r2SCAN run on Na3NiMn3S8 [R-3m, rhombohedral] finished: magnetization = 0.11 T, spin polarisation P(EF) = 10 %
r2SCAN+rVV10 run on BiCdO2Cl [P21/m, monoclinic] finished: n(Bi 6s) per atom summed over filled states = 1.7, normalized first moment of the occupied Bi 6s projected density of states about the VBM = -7.90 eV, n(Bi 6p) per atom summed over filled states = 1.5, normalized first moment of the occupied Bi 6p projected density of states about the VBM = -2.91 eV, n(Cd 4d) per atom summed over filled states = 9.9, normalized first moment of the occupied Cd 4d projected density of states about the VBM = -6.45 eV
r2SCAN run on BaHfIr [P4/nmm] finished: absorption cross section per unit volume of a small sphere in water from 400 to 700 nm = 23 μm²/μm³, absorption cross section per unit volume of a small sphere in water from 700 to 1350 nm = 5.7 μm²/μm³
r2SCAN run on LaMg3Rh8 [R3m] finished: free-carrier plasma frequency = 4.34 eV, Fermi-surface rms average of vF = 3.86 ×10⁵ m/s, ρ0λ product = 10.9 ×10⁻¹⁶ Ω m², minimum plasma frequency = 4.04 eV, ħω_p (max) = 4.48 eV, ρ × λ (best axis) = 10.4 ×10⁻¹⁶ Ω m²